First-principles data

An O atom (bonded to 2 In and 1 Zn; 3.87 Å from the defect) at an O vacancy (charge 0; the missing O was bonded to 1 In, 1 Ga and 2 Zn; nearest metals Ga at 1.7 Å, In at 1.8 Å, Zn at 2.5 Å, Zn at 2.6 Å and Ga at 3.4 Å) in amorphous InGaZnO4 (cooled at 270 K/ps) was studied in HSE06 on r2SCAN geometries (remark: such values missed their lab check; a learned potential made the glass), where its nuclear quadrupole coupling constant C_Q of ¹⁷O equals 5.93 MHz.